Within SOGGA, Li4MgCdCo2N4 (Pm) (remark: not the ground state; doubtful: the cell and its end members may not have kept one structure) is found to have an energy of mixing from Li2MgCoN2 and Li2CdCoN2 in the R3m structure of 67.65 meV/atom.